DFT results

With r²SCAN+rVV10, we obtain for dicobalt hexacarbonyl tert-butylacetylene adsorbed on bare monoclinic ZrO2(-111) (coverage 0.75 per nm², intact) (remark: not checked against measurements; at best metastable, as a reacted form is lower in r2SCAN+rVV10) a binding energy to the surface (negative if bound) of -1.84 eV.

With RPBE//rev-vdW-DF2, we obtain for HCl* on Cl-precovered Rh(111), 6.0 Cl nm⁻² (1.01 nm² cell) (remark: the same calculation in rev-vdW-DF2 missed its lab check on clean surfaces) a ΔE_ads (negative for stable adsorption) of 0.13 eV and a weakening of adsorption relative to the clean surface (positive if weaker) of -0.03 eV.

With rev-vdW-DF2//r²SCAN+rVV10, we obtain for H2 adsorbed on β-Si3N4(0001) with 6.0 F and 6.0 NH per nm² (coverage 0.67 per nm², intact) (remark: not checked against measurements) a binding energy to the surface (negative if bound) of -0.07 eV.

With RPBE-D3//r²SCAN+rVV10, we obtain for SiHCl3 on Si(111) whose top Si atoms each carry one CH3 (coverage 0.87 per nm², intact) (remark: not checked against measurements) a binding energy to the surface (negative if bound) of -0.28 eV.

With rev-vdW-DF2//r²SCAN+rVV10, we obtain for atomic F adsorbed on hydroxylated α-Al2O3(1-102), with 4.1 terminal OH and 4.1 bridging OH per nm² (coverage 0.82 per nm²) (remark: not checked against measurements; a bond of the surface opens) a binding energy to the surface (negative if bound) of -3.42 eV and an adsorption energy referenced to half a gas-phase F2 molecule of -2.25 eV.

With rev-vdW-DF2, we obtain for Ir(acac)3 adsorbed on Si-terminated IrSi(011) (axes b < a < c) (acac: acetylacetonate) (remark: this method missed its lab check) a ΔE_ads (negative for stable adsorption) of -1.97 eV and a formation energy ΔE_f with respect to solid iridium and gaseous CH4, H2O and H2 of 15.31 eV.

With r²SCAN+rVV10//rev-vdW-DF2, we obtain for Co(CH2CHCH2)(CO)3 on the Co/Si-terminated (100) surface of CoSi at an initial CO coverage of 3.8 nm⁻² (1.56 nm² cell) (remark: the same calculation in rev-vdW-DF2 missed its lab check on clean surfaces; the slab's lower magnetic state isn't used) a ΔE_ads (negative for stable adsorption) of -2.56 eV.

With RPBE-D3//r²SCAN+rVV10, we obtain for HBr adsorbed on fluorinated monoclinic HfO2(001), with 7.6 bridging F per nm² (coverage 0.95 per nm², intact) (remark: not checked against measurements; one of several forms of this termination; the surface is metastable, as it has a lower form; at best metastable, as a reacted form is lower in r2SCAN+rVV10) a binding energy to the surface (negative if bound) of -0.42 eV.

Calculations on Mo(CO)6* on Si-terminated tetragonal MoSi2(112) with Cl* preadsorbed at 2.4 nm⁻² (1.65 nm² cell) with r²SCAN+rVV10//rev-vdW-DF2 (remark: the same calculation in rev-vdW-DF2 missed its lab check on clean surfaces) yield a ΔE_ads (negative for stable adsorption) of -0.61 eV.

With r²SCAN+rVV10//rev-vdW-DF2, we obtain for SiH3F adsorbed on the (131) surface of C54-phase TiSi2 with mixed Si/Ti termination (lattice parameters a < b < c) (remark: the same calculation in rev-vdW-DF2 missed its lab check) a ΔE_ads (negative for stable adsorption) of -1.41 eV and a formation energy referenced to gas-phase HF, SiH4 and H2 of -2.57 eV.

Calculations on acetic acid adsorbed on dried amorphous SiO2, with strained, exposed Si and 1.4 free OH per nm² (coverage 0.69 per nm², intact) with rev-vdW-DF2//r²SCAN+rVV10 (remark: the same calculation in r2SCAN+rVV10 missed its lab check; one small patch, and a learned potential made the glass; the surface is metastable, as it has a lower form; at best metastable, as a reacted form is lower in r2SCAN+rVV10) yield a binding energy to the surface (negative if bound) of -1.38 eV.

Calculations on H2* on Si-terminated CoSi2(111) with r²SCAN+rVV10//rev-vdW-DF2 (remark: the same calculation in rev-vdW-DF2 missed its lab check) yield a ΔE_ads (negative for stable adsorption) of -0.04 eV.

With r²SCAN+rVV10//rev-vdW-DF2, we obtain for SiI3CH3 adsorbed on the Si-terminated TiSi(210) surface (b < c < a) (remark: the same calculation in rev-vdW-DF2 missed its lab check; an adsorbate has partly split; some starts fell apart, so it may be short-lived) a ΔE_ads (negative for stable adsorption) of -1.87 eV and a formation energy relative to CH4(g), SiH4(g), HI(g) and H2(g) of -3.90 eV.

With rev-vdW-DF2, we obtain for CO-precovered Ru(0001) (5.9 CO per nm²) with adsorbed CO2 (1.02 nm² cell) (remark: this method missed its lab check on clean surfaces) a ΔE_ads (negative for stable adsorption) of -0.37 eV and a weakening of adsorption relative to the clean surface (positive if weaker) of 0.13 eV.

Calculations on TiBr4/Cu(111), clean surface (coverage 1.14 per nm², intact) with r²SCAN+rVV10 (remark: this method missed its lab check) yield a binding energy to the surface (negative if bound) of -1.97 eV.

Calculations on PCl3 adsorbed on hydroxylated anatase TiO2(001), with 4.7 terminal OH per nm² (coverage 0.78 per nm², intact) with RPBE-D3//r²SCAN+rVV10 (remark: not checked against measurements; the real surface's reconstruction is left out) yield a binding energy to the surface (negative if bound) of -0.51 eV.